W14TaMo (space group I-42m, tetragonal) | LAK (remark: doubtful: it includes the strain energy of another functional's geometry) | mixing energy relative to W7Mo and W7Ta in the P-4m2 structure: -6.611 meV atom⁻¹